We ran DFT (r2SCAN) on Cu$_{2}$AlBSe$_{4}$(110) surface (I$\bar{4}$) (remark: perhaps lowered by a distortion) and found that its surface energy per unit area is 0.76 J/m2.
We ran DFT (r2SCAN) on Pr$_{12}$Ni$_{6}$Tl(111) surface (Im$\bar{3}$) (no spin) and found that its surface energy per unit area is 0.94 J/m2.
We ran DFT (r2SCAN) on zinc-blende CdSe(211) surface and found that its surface energy per unit area is 0.52 J/m2.
We ran DFT (r2SCAN) on SrAg$_{3}$Sb$_{2}$(0001) surface (P$\bar{3}$m1) and found that its surface energy per unit area is 0.42 J/m2.